{"formula": "p(2×2)-O/Ir(111) (0.25 ML, fcc hollow)", "case": "Cl atom (in Cl4Mo; bonded to Mo) of reacted MoCl5 (split into Cl4Mo (on Ir and O) and Cl (on Ir)), areal coverage of 0.98 per square nanometer", "xc": "RPBE ΔSCF on r2SCAN+rVV10 geometries", "remark": "its lab check passed, but had no case like this; other products may be lower", "binding energy of the Cl 2p3/2 photoemission line (zero at the Fermi level, calibrated using one measured line) [eV]": 197.45}
{"formula": "(1̄11)-oriented monoclinic HfO₂ after surface hydroxylation (2.3 × 10¹⁴ terminal and 2.3 × 10¹⁴ bridging OH groups/cm²)", "case": "Cl atom (bonded to Ge, and to Hf of the surface) of intact adsorbed GeCl4, areal coverage of 0.76 per square nanometer", "xc": "r2SCAN ΔSCF on r2SCAN+rVV10 geometries", "remark": "its lab check passed, but had no case like this; at best metastable, as a reacted form is lower", "Cl 2p3/2 BE (vs. E_vac of the adsorbate-free surface, one-point calibration to experiment) [eV]": 203.77}
{"formula": "pristine Ta(110)", "case": "Cl atom (in ClSi; bonded to Si) of reacted Si2Cl6 (split into ClSi (on Ta), 5 × Cl (on Ta) and Si (on Ta)), areal coverage of 0.81 per square nanometer", "xc": "r2SCAN ΔSCF on r2SCAN+rVV10 geometries", "remark": "its lab check passed, but had no case like this; other products may be lower", "binding energy of the Cl 2p3/2 photoemission line (zero at the Fermi level, calibrated using one measured line) [eV]": 198.76}
{"formula": "bare amorphous Al2O3", "case": "Cl atom (bonded to Zr, and to Al of the surface; one of 2 alike) of intact adsorbed ZrCl4, coverage 0.90 per nm²", "xc": "PBEsol ΔSCF on r2SCAN+rVV10 geometries", "remark": "its lab check passed, but had no case like this; one small patch, and a learned potential made the glass; at best metastable, as a reacted form is lower", "Cl 2p3/2 BE (vs. E_vac of the adsorbate-free surface, one-point calibration to experiment) [eV]": 205.34}
{"formula": "clean (010)-oriented NiSi surface (Pnma convention, b shorter than a and c)", "case": "Cl atom (in Cl3Nb; bonded to Nb, and to Si of the surface; Cl-Nb 2.54 Å, Cl-surface Si 2.28 Å) of reacted NbCl5 (split into Cl3Nb (on Ni and Si), Cl (on Si) and Cl (on Ni and Si)), areal coverage of 0.89 per square nanometer", "xc": "r2SCAN ΔSCF on r2SCAN+rVV10 geometries", "remark": "its lab check passed, but had no case like this; the thin slab distorts; the surface is metastable, as it has a lower form; other products may be lower", "binding energy of the Cl 2p3/2 photoemission line (zero at the Fermi level, calibrated using one measured line) [eV]": 198.87}
{"formula": "Ge(100)-(2×1) with every dimer capped by one OH and one H, the OH groups aligned on one side of the row", "case": "Cl atom (bonded to Hf; one of 4 alike) of intact adsorbed HfCl4, areal coverage of 0.78 per square nanometer", "xc": "r2SCAN ΔSCF on r2SCAN+rVV10 geometries", "remark": "its lab check passed, but had no case like this; at best metastable, as a reacted form is lower", "Cl 2p3/2 BE (vs. E_vac of the adsorbate-free surface, one-point calibration to experiment) [eV]": 203.03}
{"formula": "pristine Co(0001)", "case": "Cl atom (bonded to Hf, and to 3 Co of the surface; one of 2 alike) of intact adsorbed HfCp2Cl2, areal coverage of 1.19 per square nanometer", "xc": "r2SCAN ΔSCF on r2SCAN+rVV10 geometries", "remark": "its lab check passed, but had no case like this", "binding energy of the Cl 2p3/2 photoemission line (zero at the Fermi level, calibrated using one measured line) [eV]": 199.47}
{"formula": "a-Si₃N₄ whose surface holds 4.3 F and 4.3 NH per nm²", "case": "Cl atom (bonded to B; one of 3 alike) of intact adsorbed BCl3, areal coverage of 0.86 per square nanometer", "xc": "PBEsol ΔSCF on r2SCAN+rVV10 geometries", "remark": "its lab check passed, but had no case like this; one small patch, and a learned potential made the glass; the surface is metastable, as it has a lower form", "Cl 2p3/2 BE (vs. E_vac of the adsorbate-free surface, one-point calibration to experiment) [eV]": 203.64}
{"formula": "bare monoclinic-phase ZrO₂ (1̄11) substrate", "case": "Cl atom (bonded to Si, and to Zr of the surface; Cl-Si 2.15 Å, Cl-surface Zr 2.81 Å) of intact adsorbed SiHCl3, areal coverage of 0.75 per square nanometer", "xc": "PBEsol ΔSCF on r2SCAN+rVV10 geometries", "remark": "its lab check passed, but had no case like this; at best metastable, as a reacted form is lower", "Cl 2p3/2 BE (vs. E_vac of the adsorbate-free surface, one-point calibration to experiment) [eV]": 204.94}